According to transition-state theory with Eckart tunneling on CCSD(T)//ωB97X-D3(BJ), the protolytic elimination of CH4 from SiI2(CH3)2 + HI to form SiI3CH3 in the gas phase (remark: the same calculation in ωB97M-V missed its lab check on rates; its basis overbinds saddles with such heavy atoms, so the barrier is probably too low) has a log10 of the high-pressure-limit rate constant (cm³ molecule⁻¹ s⁻¹) at 100 °C of -41.0, a log10 of the high-pressure-limit rate constant (cm³ molecule⁻¹ s⁻¹) at 200 °C of -35.2, a log10 of the high-pressure-limit rate constant (cm³ molecule⁻¹ s⁻¹) at 300 °C of -31.4 and a log10 of the high-pressure-limit rate constant (cm³ molecule⁻¹ s⁻¹) at 400 °C of -28.7.

According to transition-state theory with Eckart tunneling on PW6B95-D3(BJ)//ωB97X-D3(BJ), the gas-phase protolysis TaBr2Cl3 + HCl → TaBrCl4 + HBr (remark: the same calculation in ωB97M-V missed its lab check on rates) has a log10 of the high-pressure-limit rate constant (cm³ molecule⁻¹ s⁻¹) at 100 °C of -15.9, a log10 of the high-pressure-limit rate constant (cm³ molecule⁻¹ s⁻¹) at 200 °C of -15.4, a log10 of the high-pressure-limit rate constant (cm³ molecule⁻¹ s⁻¹) at 300 °C of -15.0 and a log10 of the high-pressure-limit rate constant (cm³ molecule⁻¹ s⁻¹) at 400 °C of -14.7.

According to transition-state theory with Eckart tunneling on PBE0-D3(BJ)//ωB97X-D3(BJ), the gas-phase oxidative addition Rh(hfac)(CO) + H2O -> RhH(hfac)(OH)(CO) (hfac = hexafluoroacetylacetonate) (hfac: hexafluoroacetylacetonate) (remark: the same calculation in ωB97M-V missed its lab check on rates; may be far slower at low pressure) has a log10 of the high-pressure-limit rate constant (cm³ molecule⁻¹ s⁻¹) at 100 °C of -15.7, a log10 of the high-pressure-limit rate constant (cm³ molecule⁻¹ s⁻¹) at 200 °C of -15.3, a log10 of the high-pressure-limit rate constant (cm³ molecule⁻¹ s⁻¹) at 300 °C of -15.0 and a log10 of the high-pressure-limit rate constant (cm³ molecule⁻¹ s⁻¹) at 400 °C of -14.7.

According to transition-state theory with Eckart tunneling on PBE0-D3(BJ)//ωB97X-D3(BJ), the reaction of Ti(CH3)Cl3 with SiH2Cl2 to form Ti(SiHCl2)Cl3 and CH4 in the gas phase (remark: not checked against measurements) has a log10 of the high-pressure-limit rate constant (cm³ molecule⁻¹ s⁻¹) at 100 °C of -27.9, a log10 of the high-pressure-limit rate constant (cm³ molecule⁻¹ s⁻¹) at 200 °C of -25.3, a log10 of the high-pressure-limit rate constant (cm³ molecule⁻¹ s⁻¹) at 300 °C of -23.5 and a log10 of the high-pressure-limit rate constant (cm³ molecule⁻¹ s⁻¹) at 400 °C of -22.3.

According to transition-state theory with Eckart tunneling on r2SCAN-D4//ωB97X-D3(BJ), the gas-phase abstraction Ru(MeCp)2 + OH → Ru(cyclo[C(CH2)CHCHCHCH])(MeCp) + H2O (remark: not checked against measurements; overstated, as the saddle lies below the reactants) has a log10 of the high-pressure-limit rate constant (cm³ molecule⁻¹ s⁻¹) at 100 °C of -9.3, a log10 of the high-pressure-limit rate constant (cm³ molecule⁻¹ s⁻¹) at 200 °C of -9.5, a log10 of the high-pressure-limit rate constant (cm³ molecule⁻¹ s⁻¹) at 300 °C of -9.8 and a log10 of the high-pressure-limit rate constant (cm³ molecule⁻¹ s⁻¹) at 400 °C of -10.2.

At the transition-state theory with Eckart tunneling on CCSD(T)//ωB97X-D3(BJ) level, the gas-phase ligand exchange BBr2CH3 + Al(CH3)3 → BBr(CH3)2 + Al(CH3)2Br (remark: not checked against measurements; overstated, as the saddle lies below the reactants; its basis overbinds saddles with such heavy atoms, so the barrier is probably too low) shows a log10 of the high-pressure-limit rate constant (cm³ molecule⁻¹ s⁻¹) at 100 °C of -15.0, a log10 of the high-pressure-limit rate constant (cm³ molecule⁻¹ s⁻¹) at 200 °C of -15.0, a log10 of the high-pressure-limit rate constant (cm³ molecule⁻¹ s⁻¹) at 300 °C of -14.9 and a log10 of the high-pressure-limit rate constant (cm³ molecule⁻¹ s⁻¹) at 400 °C of -14.9.